Simulation summary

With GGA-PBEsol, we obtain for the band of the antisymmetric Hf-Cl stretch of Cl bonded to Hf (one mode per cell) at the reacting site before the step O-HfCl3* + H2Se → O-HfCl2(SeH)* + HCl (earlier: HfCl4 binds at O-H and loses Cl as HCl) on OH-terminated α-cristobalite SiO2(101) with 4.9 single Si-OH groups per nm² (cell area 1.6 nm²) (remark: such values missed their lab check in r2SCAN+rVV10; less sure, as it couples to atoms that were held) a harmonic vibrational frequency of 348 1/cm.

With RPBE at r²SCAN's lattice, we obtain for interstitial O in HfO2 (Pca21) (charge 0, at a 3-fold site of O, C1 symmetry, local vibrational mode: the only one, mainly a stretch of O-O) (remark: its lab check passed, but had no case like this) a harmonic frequency of 904 1/cm.

With r²SCAN+rVV10, we obtain for the band of the Mo-O stretch of O bonded to Ga and Mo (the higher in wavenumber of 2 such; one mode per cell) at the reacting site after the step O-MoO2Cl* + H2O → O-MoO2(OH)* + HCl (earlier: MoO2Cl2 binds at O-H and loses Cl as HCl) on InGaZnO4 (amorphous, surface OH: 6.9 nm⁻²) (cell area 1.2 nm²) (remark: such values missed their lab check in r2SCAN+rVV10; one small patch, and a learned potential made the glass; the product may have lower forms) a harmonic vibrational frequency of 922 1/cm and a harmonic band position after H → D exchange of 918 1/cm.

Calculations on the band of the antisymmetric deformation of CH3 bonded to Ge (2 modes per cell) at the reacting site after the step GeH3CH3(g) → GeH2CH3* + H* (at the two atoms of one dimer (bare Si and bare Si)) on bare Si(001)-2×1 (cell area 2.4 nm²) with r²SCAN+rVV10 (remark: the product may have lower forms) yield an intensity-weighted band centre (harmonic) of 1445 1/cm and a harmonic band position after H → D exchange of 1044 1/cm.